Ni(CH3N(CH3)CH2C(CH3)O)(dmap) adsorbed on Al/Ni-terminated NiAl(110), dmap: 1-dimethylamino-2-propoxide / RPBE//rev-vdW-DF2 (remark: the same calculation in rev-vdW-DF2 missed its lab check) / E_form (ref. Ni(s), CH4(g), H2O(g), NH3(g), H2(g)): 12.62 eV